Cs4MnAs2S8 (P-1), (001) surface, ending in Cs over 2 S, from the bulk band edges / r2SCAN+rVV10 / ionisation energy: 3.40 eV
La$_{6}$CrGe$_{2}$S$_{14}$ (P1, no. 1), (0 1 0) facet, S-terminated, with S and La beneath, from the bulk band edges / r²SCAN / ionisation energy: 4.55 eV
ordered BeGeAs$_{0.5}$P$_{1.5}$ (C2, no. 5), (0 0 1) facet, terminated by a half-occupied layer of As, with Be beneath, from the bulk band edges / HSE / ionisation energy: 5.06 eV
barium magnesium nickel fluoride BaMgNiF$_{6}$ (P$\bar{3}$1c, no. 163), (10$\bar{1}$0) facet, terminated by Ni (out of MgNi), with a half-occupied layer of F, a half-occupied layer of F, Mg (out of MgNi) and Ba$_{2}$F$_{4}$ beneath, from the bulk band edges / r2SCAN+U / ionisation energy: 7.16 eV
ordered In$_{0.125}$Ga$_{0.875}$As (F$\bar{4}$3m, no. 216), (1 0 0) facet, terminated by a half-occupied layer of Ga, with 4 As beneath, from the bulk band edges / r²SCAN / ionisation energy: 4.80 eV
Mg2WO5 (Cmcm), (010) surface, ending in 2 O over 2 Mg, from the bulk band edges / r²SCAN / ionisation energy: 7.39 eV
NbP$_{2}$S$_{8}$ (P$\bar{4}$n2, no. 118), (1 0 1) facet, terminated by 2 S, with S, S, S, P (out of PS) and S beneath, from the bulk band edges / r²SCAN / ionisation energy: 6.20 eV
CsNb(PO$_{4}$)$_{2}$ (C2/m, no. 12), (1 1 $\bar{2}$) facet, terminated by 2 O, with O beneath, from the bulk band edges / r²SCAN / ionisation energy: 8.15 eV
CaMgSnO4 (Imma), (001) surface, ending in Ca over 2 O, from the bulk band edges / HSE / ionisation energy: 5.81 eV
Sr$_{2}$ZnGe$_{2}$OS$_{6}$ (P$\bar{4}$2$_{1}$m, no. 113), (2 0 1) facet, S-terminated, with S beneath, from the bulk band edges / r²SCAN / ionisation energy: 6.67 eV
Sr$_{3}$Ti$_{2}$O$_{5}$F$_{4}$ (I4/mmm, no. 139), (1 0 1) facet, F-terminated, with Sr beneath, from the bulk band edges / r²SCAN / ionisation energy: 5.29 eV
CuTi2O2(PO4)2 (P21/c), (001) surface, ending in Ti over O, from the bulk band edges / r²SCAN / ionisation energy: 5.53 eV
yttrium molybdenum oxide Y$_{2}$MoO$_{6}$ (P4$_{2}$/mnm, no. 136), (1 1 0) facet, O-terminated, with 2 O beneath, from the bulk band edges / r²SCAN / ionisation energy: 6.86 eV
elpasolite BiF₆KRb₂, (1 0 0) slab, outermost layer F, subsurface 2 Rb, from the bulk band edges / HSE / ionisation energy: 6.65 eV
sodium zinc sulfide Na$_{2}$ZnS$_{2}$ (Ibam, no. 72), (0 1 0) facet, Na-terminated, with S beneath, from the bulk band edges / r²SCAN / ionisation energy: 4.95 eV
yttrium bismuth oxide YBi$_{15}$O$_{24}$ (Pm, no. 6), (0 1 1) facet, O-terminated, with 2 O and 3 O beneath, from the bulk band edges / HSE / ionisation energy: 6.14 eV